tetragonal Li2Mg2Ag5 (I4/mmm), (110)-oriented surface by r²SCAN -> γ_surf 0.82 J/m2
Zr3Fe4Si4 (Immm), (015) surface by r²SCAN -> γ_surf 2.08 J/m2
monoclinic lithium zinc orthogermanate (Pc), (032)-oriented surface by r2SCAN+rVV10 (remark: may be polar) -> γ_surf 1.13 J/m2
orthorhombic Y2GaSe (Cmcm), (010)-oriented surface by r²SCAN -> γ_surf 0.53 J/m2
cubic Fe13Ge3 (Pm-3m), (111)-oriented surface by r²SCAN -> γ_surf 2.08 J/m2
tetragonal Mg4InGa7Sn4N16 (I-4), (102)-oriented surface by r²SCAN (remark: may be polar) -> γ_surf 2.35 J/m2
hexagonal Y2Ge3O9 (P6_3/mcm), (11-20)-oriented surface by r²SCAN -> γ_surf 0.77 J/m2
Cu9Al27As18TeSe17 (Pmm2), (100) surface by r²SCAN -> γ_surf 0.75 J/m2
rhombohedral tristrontium aluminate (R3c), (0001)-oriented surface by r²SCAN (remark: perhaps lowered by a distortion) -> γ_surf 1.21 J/m2
FeB-type YNi (Pnma), (210) surface, no spin by r²SCAN -> γ_surf 1.22 J/m2
orthorhombic Mo2RhB2 (Pnnm), (210)-oriented surface by r²SCAN -> γ_surf 3.04 J/m2
triclinic Zn8CrTa15N32 (P1), (100)-oriented surface by r²SCAN -> γ_surf 1.44 J/m2
monoclinic Cs2AsTe3 (P2_1/c), (11-1)-oriented surface by r2SCAN+rVV10 -> γ_surf 0.22 J/m2
rhombohedral Mn2Fe5Al (R-3m), (10-14)-oriented surface by r²SCAN -> γ_surf 1.91 J/m2
cubic Nb3Sb2Te5 (I-43m), (110)-oriented surface by r²SCAN (remark: may be polar) -> γ_surf 0.85 J/m2
Mo2Be3B2 (C2/m), (001) surface by r²SCAN -> γ_surf 2.32 J/m2